Calculated properties

Formula; Space group; Case; Method; Remark; Result
Sn6Sb4OTe; Cm; (001) surface; r2SCAN; -; surface energy 0.28 J/m2
PdHf2S4; C2/m; -; r2SCAN; -; formation energy -1.52 eV/atom
LuZnBe(PO4)F4; #8; -; HSE06; -; computed least direct gap 6.53 eV
CoGaAl2O6; #8; -; HSE06; -; "computed least direct gap 4.37 eV; computed band gap with spin-orbit coupling 4.05 eV"
Sr2SbAs3O12; #162; -; HSE06; -; computed band gap 5.26 eV
Ni4TlPb4Bi8; #4; -; r2SCAN; -; bulk modulus 23 GPa
Au2InBi2; #194; (0001) facet; r2SCAN+rVV10; -; surface energy 0.59 J/m2
Cs2ZnInBi2; Ibam; -; r2SCAN+rVV10; -; computed band gap 0.00 eV
BaLa2O4; P63mc; (10-12) surface; r2SCAN+rVV10; -; surface energy 1.06 J/m2
La3YTe6; #146; -; r2SCAN+rVV10; -; computed band gap 1.87 eV
CuZn2AlTe4; I-42m; -; HSE06 with spin-orbit coupling; -; computed band gap 1.94 eV
Mo6Os7Ir2N3; P-62m; -; r2SCAN; -; formation energy -0.25 eV/atom
Ta5WCrC5; Cmmm; -; r2SCAN; -; "shear modulus 194 GPa; Young's modulus 478 GPa"
ordered Ge0.2Si0.8C; #82; (211) facet; r2SCAN; may be polar; surface energy 3.56 J/m2
ordered HgGe0.5Si0.5P2; #82; -; r2SCAN; -; "shear modulus 43 GPa; Young's modulus 109 GPa"
La12BiCuMg5Pt5O36; #2; -; r2SCAN; -; formation energy -2.68 eV/atom
AgAu3Sc4O8; #166; -; the study of doping limits (r2SCAN, against HSE06's band edges); -; "n-type doping limit below the conduction-band bottom 1.89 eV; p-type doping limit above the valence-band top -1.31 eV"
LuSbBr3; P-3; interstitial H; the study of a defect (r2SCAN+rVV10, against HSE06's band edges); -; defect's formation energy in mid-gap, under the growth that favours it 1.04 eV
KCa2Ta3O10; #14; -; r2SCAN; -; bulk modulus 87 GPa
Sr3Ir8Ge7Si; #99; -; r2SCAN; -; computed band gap 0.00 eV
lanthanum trialuminide (LaAl3); #63; (111) facet; r2SCAN; -; work function 3.80 eV
ordered K0.5Li0.5AlSi; #129; (001) facet; r2SCAN; -; surface energy 0.09 J/m2
SrNb2O4; #57; -; HSE06; -; formation energy -2.75 eV/atom
PtSnTe; #61; -; r2SCAN+rVV10; -; "density 10.39 g/cm³; cohesive energy 4.60 eV/atom"
CsMg4B3N6; #14; -; HSE06; -; computed least direct gap 3.77 eV
Bi6CuZr6S19Cl5; #11; -; r2SCAN+rVV10; -; computed band gap 1.00 eV
palladium dioxide (PdO2); #62; -; HSE06; -; computed band gap 2.24 eV
LiSr2BiSe; P63/mmc; -; an optimally tuned hybrid (PBE-based, with a spin-orbit correction); -; computed excess of the least direct gap over the band gap, by the optimally tuned hybrid 0.21 eV
Ba6Sr4La2Cu3O6N6; Immm; -; PBEsol; -; volume 19.0 Å³/atom
CaIr2Si2; #129; -; r2SCAN; -; volume 16.7 Å³/atom
LaMn3(IO3)(SeO3)7; P1; -; HSE06; -; volume 16.4 Å³/atom
TaCo2Zn; Fm-3m; -; r2SCAN; -; "density 11.76 g/cm³; energy above competing phases -84 meV/atom; cohesive energy 4.94 eV/atom; states at Fermi level 0.27 per eV per atom"